Simulation summary

With ωB97M-V//r²SCAN+rVV10, we obtain for SiHCl3 adsorbed on bare Si(100), with buckled dimers (p(2×2)) (coverage 0.85 per nm², reacted: split into SiHCl2 (on Si) and Cl (on Si), 1 Si-Cl bond opened) (remark: the same calculation in r2SCAN+rVV10 missed its lab check; other products may be lower) a reactive adsorption energy from the gas (negative if exothermic) of -2.61 eV. With rev-vdW-DF2//r²SCAN+rVV10, we obtain for Hf(NEt2)4 adsorbed on α-cristobalite SiO2(101) with 4.9 single silanols per nm² (coverage 0.61 per nm², reacted: HfC16H41N4 (with H from the surface, on O)) (remark: the same calculation in r2SCAN+rVV10 missed its lab check; other products may be lower) a reactive adsorption energy from the gas (negative if exothermic) of -1.64 eV.